Computed values

## TiSi2 (Fddd), (001) surface, axes: 4.8 × 8.3 × 8.5 Å
RPBE//rev-vdW-DF2 results
remark: not checked against measurements
vacuum work function: 3.60 eV
observed: TiSi2 (Fddd): work function = 4 eV (approximate mid-value of reported values)